{"formula": "Sr2PbO4-type cadmium stannate", "case": "(010) facet, 14.9 Å thick", "xc": "PBE", "electron affinity [eV]": 5.28}
{"formula": "ordered In0.75Ga0.25Se0.75S0.25", "sg": "Pm", "xc": "HSE06@PBE", "calculated electronic band gap [eV]": 1.05}
{"formula": "oP10-iron tetraboride", "case": "(010) facet, 5.3 Å thick", "xc": "PBEsol", "DOS near EF (about ±0.2 eV) [states/eV per atom]": 0.434, "spin polarization P close to the Fermi level [%]": -30.02, "largest atomic spin magnetic moment [Bohr magnetons]": 0.531}
{"formula": "Rb2KAsCl6", "sg": "Fm-3m", "xc": "r²SCAN", "reciprocal of the direction-averaged inverse hole effective mass [mₑ]": 1.646}
{"formula": "Sr2CrO4Cl", "sg": "Pbcm", "case": "Te substituting for Cl, 1 in 4", "xc": "PBEsol", "ΔE_sub [eV]": 2.78}
{"formula": "GaAlNP", "sg": "P3m1", "xc": "r2SCAN+rVV10", "calculated highest occupied to lowest unoccupied eigenvalue gap [eV]": 0.000}
{"formula": "KLaHf2O6", "sg": "Imm2", "case": "(100) facet, 8.8 Å thick", "xc": "SevenNet-0 (machine-learned potential)", "remark": "doubtful: the cells may differ in a second way, such as a distortion that only some of them made, so their differences needn't come from the stated change", "specific surface energy [J m⁻²]": 1.12}
{"formula": "MgZn2S2Se", "sg": "P3m1", "case": "(11-20) surface, 4.0 Å film", "xc": "HSE06@PBE", "IP [eV]": 6.90}